First-principles data

1. Ge₃Te₄ [#166], neutral germanium vacancy: r²SCAN+rVV10 change of the net moment by a vacancy 0.00 μB
2. Nb₃AlC₂(0001) surface [#194]: the study of adsorption in the RPA (on RPBE's orbitals and structures) energy of CO on one atom less that at its best other site, in the RPA 0.64 eV